1. IrNiCuAlGa2 in I4mm: SevenNet-0 (machine-learned potential) (remark: doubtful: it relaxed to a cell whose proportions differ from the given one's by over 8%) Γ-point frequency of the computational cell's topmost phonon branch 314.8 cm-1, excess enthalpy over a mechanical mixture of P4mm IrNiCuAl₃ and P4mm IrNiCuGa₃ 9.015 meV per atom
2. Sr3EuMg4Bi8 in Amm2: MACE-MPA-0 (machine-learned potential) Γ-point frequency of the computational cell's topmost phonon branch 238.5 cm-1, excess enthalpy over a mechanical mixture of I4/mmm EuMgBi₂ and I4/mmm SrMgBi₂ 1.535 meV per atom
3. AsP₃Se₆ in Cm: PET-OMat-S+D3(BJ) (machine-learned potential) Γ-point frequency of the computational cell's topmost phonon branch 380.2 cm-1
4. Zr₈Pd₅Pt₃Sn₂Ge₂Si₄ in Cm: PET-MAD-S 1.6 (machine-learned potential) Γ-point frequency of the computational cell's topmost phonon branch 300.7 cm-1, excess enthalpy over a mechanical mixture of Pm Zr₄Pt₄SnGeSi₂ and Pm Zr₄Pd₄SnGeSi₂ 4.290 meV per atom
5. ThPbBr₆ in P-31c: PBEsol Γ-point frequency of the computational cell's topmost phonon branch 206.6 cm-1, hole effective mass (harmonic mean over directions) 0.607 m_0
6. Mn₄Cr₃Ru in Pmmm: SevenNet-l3i5 (machine-learned potential) Γ-point frequency of the computational cell's topmost phonon branch 260.0 cm-1
7. ordered Hg₀.₄Zn₀.₅Cd₀.₁S₀.₆Te₀.₄ in Cm: SevenNet-0 (machine-learned potential) Γ-point frequency of the computational cell's topmost phonon branch 271.2 cm-1, excess enthalpy over a mechanical mixture of R3m Hg₂Cd₃S₃Te₂ and R3m Hg₂Zn₃S₃Te₂ 0.329 meV per atom
8. K₂NaYCl₆ in R-3: PET-MAD-S 1.6+D3(BJ) (machine-learned potential) Γ-point frequency of the computational cell's topmost phonon branch 287.6 cm-1
9. FrAgSnCl₄F₂ in C2: PET-MAD-S 1.6+D3(BJ) (machine-learned potential) Γ-point frequency of the computational cell's topmost phonon branch 524.1 cm-1
10. CoMg₃In in P4/mmm: PET-OMat-S (machine-learned potential) Γ-point frequency of the computational cell's topmost phonon branch 382.0 cm-1
11. YScTa₂O₈ in P2: PBEsol Γ-point frequency of the computational cell's topmost phonon branch 810.3 cm-1, median optical excitation energy 7.755 eV, excess enthalpy over a mechanical mixture of P2/c YTaO₄ and P2/c ScTaO₄ 21.51 meV per atom
12. Al₂InB₃P₃Sb₃ in P31m: BEEF-vdW Γ-point frequency of the computational cell's topmost phonon branch 637.6 cm-1, excess enthalpy over a mechanical mixture of P3m1 InBPSb and P3m1 AlBPSb -4.505 meV per atom
13. BaAlGaO₄ in P6₃: SevenNet-0+D3(BJ) (machine-learned potential) Γ-point frequency of the computational cell's topmost phonon branch 905.2 cm-1
14. TaW3Al12 in Immm: EAM (force field) Γ-point frequency of the computational cell's topmost phonon branch 299.8 cm-1, excess enthalpy over a mechanical mixture of I4/mmm TaAl₃ and I4/mmm WAl₃ 0.020 meV per atom
15. elpasolite Cs2NaLaBr6 in Fm-3m: PBEsol Γ-point frequency of the computational cell's topmost phonon branch 181.3 cm-1
16. ordered CrTa₀.₅Nb₀.₅F₆ in I4/mmm: PET-OMat-S (machine-learned potential) (remark: doubtful: it relaxed to a cell whose proportions differ from the given one's by over 8%) Γ-point frequency of the computational cell's topmost phonon branch 635.2 cm-1
17. NaGaSe₂ in I-42d: PBEsol Γ-point frequency of the computational cell's topmost phonon branch 260.5 cm-1, VRH shear modulus G 8.82 GPa, Hill-averaged Young's modulus 23.98 GPa, Poisson's ratio from the Hill-averaged bulk and shear moduli 0.359, longitudinal sound velocity v_l (polycrystalline) 3.182 km/s, shear sound speed (polycrystalline) 1.492 km/s
18. In8Bi3P5 in C2: PET-OMat-S (machine-learned potential) Γ-point frequency of the computational cell's topmost phonon branch 296.8 cm-1
19. ordered Sn₀.₂Ge₀.₈Se₀.₅S₀.₁Te₀.₄ in Amm2: PET-MAD-S 1.6 (machine-learned potential) Γ-point frequency of the computational cell's topmost phonon branch 229.1 cm-1
20. AcOCl in P4/nmm: r2SCAN Γ-point frequency of the computational cell's topmost phonon branch 492.9 cm-1
21. ordered Sr₀.₅Ca₀.₅Co₂N₂ in I422: PBEsol Γ-point frequency of the computational cell's topmost phonon branch 989.5 cm-1
22. In₆Ga₆As₁₁P in Amm2: MACE-MPA-0 (machine-learned potential) Γ-point frequency of the computational cell's topmost phonon branch 311.4 cm-1, excess enthalpy over a mechanical mixture of Cmmm InGaP₂ and Cmmm InGaAs₂ -0.951 meV per atom
23. Zn₂Ag₃ in C2/m: MACE-MPA-0 (machine-learned potential) Γ-point frequency of the computational cell's topmost phonon branch 151.6 cm-1
24. CsKNaUCl₆ in F-43m: PET-OMat-S+D3(BJ) (machine-learned potential) Γ-point frequency of the computational cell's topmost phonon branch 289.9 cm-1
25. ordered Mg₀.₅Zn₀.₅Si₀.₅Ge₀.₅O₃ in Cm: MACE-MPA-0 (machine-learned potential) Γ-point frequency of the computational cell's topmost phonon branch 733.7 cm-1
26. CaPbGeO₄ in Fdd2: PBEsol0 Γ-point frequency of the computational cell's topmost phonon branch 780.3 cm-1
27. ordered ZrFe₄Si₁.₅Ge₀.₅ in Amm2: r2SCAN (remark: doubtful) Γ-point frequency of the computational cell's topmost phonon branch 436.1 cm-1, excess enthalpy over a mechanical mixture of P42/mnm ZrFe₄Si₂ and P42/mnm ZrFe₄Ge₂ 0.665 meV per atom
28. ordered Zn₀.₅Hg₀.₅Te₀.₁₂₅S₀.₁₂₅Se₀.₇₅ in Pm: PBEsol Γ-point frequency of the computational cell's topmost phonon branch 285.5 cm-1, excess enthalpy over a mechanical mixture of R3m Zn₂Hg₂SSe₃ and R3m Zn₂Hg₂TeSe₃ 1.549 meV per atom
29. PdPt₂F₉ in P321: PET-MAD-S 1.6 (machine-learned potential) Γ-point frequency of the computational cell's topmost phonon branch 552.7 cm-1
30. ordered Al₀.₇₅Ga₀.₂₅As₀.₇₅Sb₀.₂₅ in Cm: MACE-MPA-0 (machine-learned potential) Γ-point frequency of the computational cell's topmost phonon branch 333.5 cm-1, excess enthalpy over a mechanical mixture of Pm Ga₄As₃Sb and Pm Al₄As₃Sb -2.158 meV per atom
31. KMgSbBr4Cl2 in C2: PBEsol+D3(BJ) (remark: doubtful: it relaxed to a cell whose proportions differ from the given one's by over 8%) Γ-point frequency of the computational cell's topmost phonon branch 323.6 cm-1
32. Na4Li4HfSnO8 in P-1: PBEsol (remark: doubtful: it relaxed to a cell whose proportions differ from the given one's by over 8%) Γ-point frequency of the computational cell's topmost phonon branch 638.9 cm-1, median optical excitation energy 8.056 eV, excess enthalpy over a mechanical mixture of C2/m Na₂Li₂HfO₄ and C2/m Na₂Li₂SnO₄ 8.866 meV per atom